First-principles data

| Crystal | Symmetry | System | Functional | Remark | Result |
|---|---|---|---|---|---|
| CH2CHCHCH2 adsorbed on Ru(10-11) | - | simulation cell of 0.93 nm² in the surface plane | rev-vdW-DF2 | - | work function Φ at 4.3 nm⁻² 3.86 eV; mean Bader partial charge summed over each adsorbate, at 4.3 adsorbates per square nanometer -0.49 e |
| atomic F adsorbed on Si-terminated RhSi(011) (MnP structure type, axes b < a < c) | - | simulation cell of 1.58 nm² in the surface plane | rev-vdW-DF2 | the surface itself rearranges; at best metastable in rev-vdW-DF2; lies above a mixture of thinner and denser layers in rev-vdW-DF2; may be far too high, as forms that rebuild the surface were set aside | work function Φ at 13.9 nm⁻² 6.98 eV; mean Bader partial charge summed over each adsorbate, at 13.9 adsorbates per square nanometer -0.83 e; work function Φ at 15.2 nm⁻² 7.19 eV; mean Bader partial charge summed over each adsorbate, at 15.2 adsorbates per square nanometer -0.82 e |
| WSi2 | I4/mmm | free-standing (001) slab, 0.39 nm thick,, slab of 3 atomic layers cleaved to leave Si 1.29 Å above the underlying W plane on each face | r2SCAN meta-GGA | this method missed its lab check on elements' work functions | workfunction ϕ 4.57 eV |
| pseudomorphic Ta film on Re(0001) | - | film thickness of 3 monolayers | r²SCAN+rVV10 | - | vacuum level relative to the Fermi level 5.42 eV; shortest distance between the first layer and substrate Re atoms 2.78 Å; Bader charge per atom in the first layer 0.27 e; absolute Hirshfeld spin moment per atom of the top layer 0.00 μB; d-band center of the top layer relative to the Fermi level 1.08 eV |
| adsorbed layer of Zn atoms on Ir(111) | - | simulation cell of 1.03 nm² in the surface plane | rev-vdW-DF2 | - | work function Φ at 1.0 nm⁻² 5.19 eV; mean Bader partial charge summed over each adsorbate, at 1.0 adsorbates per square nanometer 0.41 e; work function Φ at 15.5 nm⁻² 4.69 eV; mean Bader partial charge summed over each adsorbate, at 15.5 adsorbates per square nanometer 0.19 e; work function Φ at 18.4 nm⁻² 4.44 eV; mean Bader partial charge summed over each adsorbate, at 18.4 adsorbates per square nanometer 0.13 e |
| one Ru atom on free-standing graphene with a six-atom hole (one ring) whose 6 rim atoms are replaced by O | - | where it lands, in a periodic sheet of 66 atoms | r²SCAN+rVV10 | - | work function on the side with the atom 4.09 eV |
| PtSi | Pnma | isolated [010] nanowire with a diameter of 0.46 nm, made, Pt2Si2 per period, 4 atoms in total | r2SCAN meta-GGA | this method missed its lab check on elements' work functions; the relaxation wasn't fully converged; magnetic here, unlike the bulk, perhaps spuriously | workfunction ϕ 4.42 eV |
| Cu | Fm-3m | isolated [100] nanowire with a diameter of 1.68 nm, made, 69 atoms/cell | RPBE on rescaled r²SCAN geometries | this method missed its lab check on elements' work functions | workfunction ϕ 4.12 eV |
| PtAl | P213 | free-standing (111) slab, 1.69 nm thick,, Pt-terminated upper face with the next Al layer 0.87 Å below the cut, dissimilar lower face, 24 atomic layers | r2SCAN meta-GGA | this method missed its lab check on elements' work functions | (Φ_top + Φ_bottom)/2 4.73 eV |
| Al | Fm-3m | free-standing (111) slab, 0.69 nm thick,, 3-atomic-layer slab, ordered H adsorption on the top side at a coverage of 7.3 × 10¹⁴ atoms/cm² | r2SCAN meta-GGA | this method missed its lab check on elements' work functions; the adsorbed layer is unstable against desorbing as molecules | (Φ_top + Φ_bottom)/2 3.82 eV |
| Co | P63/mmc | isolated [0001] nanowire with a diameter of 1.05 nm, made, 33 atoms/cell | r²SCAN on rescaled PBEsol geometries | this method missed its lab check on elements' work functions | workfunction ϕ 4.44 eV |
| pseudomorphic Hf film on Ti(0001) | - | 1 monolayer | r²SCAN+rVV10 | the slab's magnetism may be an artefact | vacuum level relative to the Fermi level 4.85 eV; shortest distance between the first layer and substrate Ti atoms 2.90 Å; absolute Hirshfeld spin moment per atom of the top layer 0.05 μB; d-band center of the top layer relative to the Fermi level 1.61 eV |